DFT results

GGA-PBEsol run on Li2TaNbO6 (R-3, no. 148), W_Ta, 1 in every 4 substituted (remark: doubtful) finished: energy of substitution = 2.93 eV
GLLB-SC run on MoTeSe (C2/m) finished: harmonic mean of the directional hole effective masses = 1.265 m₀
HSE run on ordered Si0.25Ge0.75O2 (C2, no. 5) finished: theoretical largest Eg near the Fermi energy = 5.495 eV, theoretical ε(lowest unoccupied) − ε(highest occupied) = 5.495 eV
GGA-PBEsol run on CaMgF4(0 1 0) surface (Cmmm, no. 65), 7.1-Å-thick slab finished: electron affinity (EA) = 2.58 eV
GGA-PBEsol run on rock-salt barium sulphide(1 1 0) surface (Fm-3m, no. 225), 9.1-Å-thick slab finished: specific surface energy = 0.69 J m-2
GGA-PBEsol run on Ga3AsSb2(11-20) surface (P3m1, no. 156), 8.5-Å-thick slab finished: electron affinity (EA) = 4.01 eV
rigid-ion Morse (force field) run on TiSn2GeO8 (P-1, no. 2) finished: average volume per atom = 10.9 A^3/atom
LDA run on CsCl-type YCu finished: theoretical energy gap = 0.00 eV; vs expt.: band gap = 0 eV (B2 (CsCl type), a metal, no gap)
GGA-PBE run on Ag3SbSe3 (R3c, no. 161) finished: average volume per atom = 26.0 A^3/atom
PBE+D3(BJ) run on SnPtS2Se2 (C2/m), sheet, 3 layers finished: theoretical energy gap = 0.42 eV
r²SCAN run on cubic silicon diarsenide, V_Si^0, 24-atom supercell, As-rich conditions (remark: doubtful: it includes the strain energy of another functional's geometry) finished: energy of formation = 2.08 eV
r²SCAN run on Si3C (R3m, no. 160), B_C, with 6.25% boron finished: N(E) within ~0.4 eV of EF = 0.143 states/eV per atom
GGA-PBE run on ZnIn2S4 (ZIS), V_Zn^0 in a sheet, 28-atom simulation cell finished: vertical distance between the top and bottom atoms = 9.784 Å, mean radial displacement of the defect's first coordination shell (positive outward) = 0.138 Å, max. displacement of host atoms = 0.303 Å
PBE+D4 run on SbPO4 (antimony(III) phosphate) (P21/m, no. 11), 2D form, N = 2 layers (remark: doubtful) finished: harmonic mean of the directional hole effective masses = 1.651 m₀
GGA-PBE run on Pt2CuAl6 (I4/mmm, no. 139) finished: average volume per atom = 17.1 A^3/atom
HSE run on m-hafnia(0 1 0) surface, 10.3-Å-thick slab (remark: doubtful: the cell's symmetry or starting geometry may have kept it from a lower structure) finished: theoretical energy gap = 2.95 eV; vs expt.: bulk HfO2 (monoclinic, P21/c): band gap = 5.8 eV